ordered In0.5Al0.25Ga0.25P0.75As0.25 (Pm, monoclinic) by DFT (PBE) => calculated band gap Eg 0.35 eV
ordered Sc0.5In0.5N (R-3m, rhombohedral) by r2SCAN+D3(BJ) => calculated band gap Eg 2.27 eV
ordered Mg0.2Hg0.8Te (I-4m2, tetragonal), (100) surface plane, film thickness 6.9 Å by DFT (PBE) => calculated band gap Eg 1.14 eV
Al4P3As (Cm), (010) surface, 3.9 Å film by DFT (PBEsol) => calculated band gap Eg 2.09 eV